We ran RPBE//r2SCAN+rVV10 on the reaction Ga(CH3)3(g) + H* → Ga(CH3)2* + CH4(g) (exchange with a surface group; the two bonds swap partners) at a surface Si atom on H-terminated Si(001)-(2×1) (simulation box cross-sectional area: 2.36 nm2) (remark: not checked against measurements) and found that its E_act (adsorbed reactants → TS) is 1.18 eV, its relative energy of the TS (separated reactants = 0) is 1.44 eV, its reverse barrier from the adsorbed products is 1.82 eV and its overall barrier E_b (biggest climb from any state to a downstream state, up to and including desorption) is 1.44 eV. We ran rev-vdW-DF2//r2SCAN+rVV10 on the reaction aniline → C6H6N(CH3)* + H* (in which the surface's O-C bond parts, with what it took from the surface in brackets) on OCH3-terminated α-cristobalite SiO2(101) (4.9 OCH3/nm²) (1.63 nm² of surface per supercell) (remark: r2SCAN+rVV10 missed its lab check on barriers) and found that its surface reaction barrier starting from the adsorbed state is 2.58 eV and its E_TS − E(separated reactants) is 2.02 eV.